Computed values

| compound | space group | system | functional | remark | result |
|---|---|---|---|---|---|
| Al2NiRh | P4/mmm | at 3 GPa | RPBE | - | density of electronic states g(E) within roughly 0.2 eV on either side of the Fermi level 0.429 states/eV per atom; mean Fermi velocity ⟨vF⟩ 4.691 10⁵ m/s |
| VTa2CN2 | Amm2 | - | PET-MAD-S 1.6 (machine-learned potential) | without LO-TO splitting | highest Γ-point phonon frequency 749 1/cm |
| Ga2MgAs2 | R-3m | - | DFT-LDA | - | density of electronic states g(E) within roughly 0.2 eV on either side of the Fermi level 0.086 states/eV per atom |
| ZrVS2Se2 | P-3m1 | - | WC | - | magnetic moment per atom 0.18 μB/atom |